DFT results

r2SCAN run on CuAu₆In₃ [R3̄] finished: Cu 3d contribution to N(E_F) in states per eV per Cu atom = 0.13, Au 5d contribution to N(E_F) in states per eV per Au atom = 0.088, In 5s contribution to N(E_F) in states per eV per In atom = 0.11, In 5p contribution to N(E_F) in states per eV per In atom = 0.44
r²SCAN+U run on K₃Ca₂NpO₆ [C2/m] finished: average Bader charge of K = 0.81 e, average Bader charge of Ca = 1.55 e, average Bader charge of Np = 2.59 e, average Bader charge of O = -1.35 e
r2SCAN run on TiIr₄Ga₃ [Pmma], 193Ir Mössbauer resonance finished: average Mössbauer isomer shift (IS) referenced to iridium metal = -0.56 mm/s
r2SCAN run on Li2Ca4Si4O13 [P-1] finished: ⟨V_Bader⟩(Li) = 3.3 Å³, ⟨V_Bader⟩(Ca) = 11.9 Å³, ⟨V_Bader⟩(Si) = 2.8 Å³, ⟨V_Bader⟩(O) = 16.7 Å³
r²SCAN with spin–orbit coupling run on C₂H₁₀CrN₂O₄ [P2₁2₁2₁] finished: spin-orbit-induced spin splitting in the valence band = 0.00 meV, energy separation of the spin-split conduction bands = 2 meV
r2SCAN run on BaCaPd2In2 [P-3m1] finished: Ba 5d contribution to N(E_F) in states per eV per Ba atom = 0.56, Ca 3d contribution to N(E_F) in states per eV per Ca atom = 0.41, Pd 4d contribution to N(E_F) in states per eV per Pd atom = 0.19, In 5s contribution to N(E_F) in states per eV per In atom = 0.039, In 5p contribution to N(E_F) in states per eV per In atom = 1.02
r²SCAN+U run on Cs₄PuO₅ [I4] finished: O 2p orbital occupancy per atom = 4.8, occupied O 2p band center relative to the valence band maximum = -1.98 eV
r2SCAN run on Cs₂Pa(BO₃)₂ [R3̄m] finished: magnitude of the Pa spin magnetic moment with spin-orbit coupling = 0.74 μ_B
r2SCAN run on La₃NiSn₇ [Amm2] finished: elastic stiffness constant C11 = 105 GPa, elastic stiffness constant C12 = 49.4 GPa, elastic stiffness constant C13 = 40.9 GPa, elastic stiffness constant C22 = 118 GPa, elastic stiffness constant C23 = 36.6 GPa, elastic stiffness constant C33 = 96.3 GPa
r2SCAN run on LaNbRu [P4/nmm] finished: product of resistivity and electron mean free path along the least favourable axis = 11.2 ×10⁻¹⁶ Ω m²
r2SCAN run on Nb₄MoFe [P4/mmm] finished: Nb 4d contribution to N(E_F) in states per eV per Nb atom = 0.62, Mo 4d contribution to N(E_F) in states per eV per Mo atom = 0.41, Fe 3d contribution to N(E_F) in states per eV per Fe atom = 0.42
r²SCAN+rVV10 run on CsYbGeTe₃ [Cmcm] finished: nearest-neighbour bond length d(Ge–Te) = 2.68 Å, nearest-neighbour bond length d(Yb–Te) = 3.05 Å, nearest-neighbour bond length d(Cs–Te) = 3.84 Å